{"compound": "gas-phase reaction InI3 + H2O → InI2(OH) + HI", "method": "r2SCAN-D4//ωB97M-V", "remark": "not checked against measurements; the saddle lies below the separated products; the barrier from the reactants' complex may be much higher", "one-step barrier height in enthalpy at 298 K with respect to the free reactants [kJ mol⁻¹]": 71.8}
{"compound": "isolated Zr⁰–Cs⁰ atom pair", "system": "lowest state found, E(AB) − E(A) − E(B)", "method": "scalar-relativistic CCSD(T)", "remark": "not checked against measurements", "E_int at R = 0.35 Å [eV]": 8461.9, "E_int at R = 0.4 Å [eV]": 5813.2, "E_int at R = 0.45 Å [eV]": 4181.0, "E_int at R = 0.5 Å [eV]": 3113.5, "E_int at R = 0.6 Å [eV]": 1800.2, "E_int at R = 0.7 Å [eV]": 1054.6}